Simulation summary

Formula & Case & Functional & Remark & Result \\
\hline
substrate-free SnO2 film (tetragonal rutile, P42/mnm) with (110) orientation and 6 layers of cations & 2×1 lateral cell (43 Å²), no adsorbates, 2 substitutional Ga at Sn sites and 1 V_O, dopants in the subsurface cation layer & one-shot HSE06 on r2SCAN+rVV10 orbitals and geometries & not checked against measurements & solution energy (taking up β-Ga2O3 and giving off rutile SnO2) 0.891 eV per Ga \\
(0001) slab in vacuum with 7 cation layers cleaved from bulk wurtzite AlN (space group P6_3mc) & 2×2 cell, 3 OH⁻ on the positive face and 3 H⁺ on the negative face, 1 Ga substituting Al per 33 Å² cell, dopants in the outermost cation layer of the negative face & r2SCAN+rVV10 & not checked against measurements & solution energy (taking up wurtzite GaN and giving off wurtzite AlN) -0.025 eV per Ga \\